- gaseous TaF2(OH), name: difluoro(hydroxo)tantalum: ωB97M-V//ωB97X-D3(BJ) (remark: not checked against measurements; spin-contaminated) vertical detachment energy of the anion 1.00 eV
- gaseous H2S2, name: disulfane: ωB97M-V//ωB97X-D3(BJ) (remark: not checked against measurements) vertical detachment energy of the anion 2.28 eV
- gaseous RhCl2(NH2), name: amidodichlororhodium: CCSD(T)//ωB97X-D3(BJ) (remark: not checked against measurements) vertical detachment energy of the anion 3.37 eV
- gaseous CrO2(OH), name: hydroxodioxochromium: B2GP-PLYP-D3(BJ)//ωB97X-D3(BJ) (remark: not checked against measurements) vertical detachment energy of the anion 2.15 eV
- gaseous W(CO)(N2), name: carbonyl(dinitrogen)tungsten: ωB97M-V//ωB97X-D3(BJ) (remark: not checked against measurements; spin-contaminated) vertical detachment energy of the anion 1.49 eV
- gaseous Ta(SH), name: (sulfanyl)tantalum: B2GP-PLYP-D3(BJ)//ωB97X-D3(BJ) (remark: not checked against measurements; spin-contaminated) vertical detachment energy of the anion 1.00 eV
- gaseous SiH2(NHMe2), name: (dimethylamine)dihydridosilicon: B2GP-PLYP-D3(BJ)//ωB97X-D3(BJ) (remark: not checked against measurements; the ion is at best metastable) VDE of the anionic complex of weakly interacting fragments 1.32 eV